| crystal | space group | case | theory | result |
|---|---|---|---|---|
| CoTeI | P21/m | sheet, 2 layers | SCAN | ionization potential 5.11 eV |
| Co4Sc3Ta | #123 | neutral scandium antisite on the tantalum site (Sc_Ta), 32-atom supercell, referenced to the pure elements | DFT (PBEsol) | ΔEf -0.48 eV |
| molybdic anhydride | #52 | nitrogen-for-oxygen substitution (N_O) (next to 2 Mo), on 1 of 24 sublattice sites | DFT (PBEsol) | calculated HOMO-LUMO gap 0.067 eV |
| BaCoO8Te2 | #12 | - | HISS | maximum atom-resolved spin moment 2.680 μB |